First-principles data

| Compound | Space group | Case | Theory | Volume [Å³/atom] |
|---|---|---|---|---|
| RbK2LaBr6 | #146 | (0001) plane strained biaxially by -0.5% | DFT (PBEsol) | 40.4 |
| ZrTi2Pd3Si3 | #156 | - | r2SCAN meta-GGA | 17.3 |